Simulation summary

Calculations on the (010) facet of CoNiGe$_2$ [Pmn2$_1$, orthorhombic] (slab thickness = 5.3 Å) with GGA-PBE yield a workfunction of 4.64 eV. Calculations on K$_2$Y$_2$S$_3$O [Pm, monoclinic] with GGA-PBEsol yield an average nearest-neighbor distance around S (CN = 3) of 2.742 Å and an average nearest-neighbor distance around O (CN = 3) of 2.290 Å. With MACE-MPA-0 (machine-learned potential), we obtain for Pr2TiAlO6 [R-3] a bulk modulus B of 173 GPa. With GGA-PBEsol, we obtain for tetragonal WSi2 [I4/mmm] a near-Fermi-level density of states (DOS, window half-width ≈ 0.4 eV) of 0.137 states/eV per atom.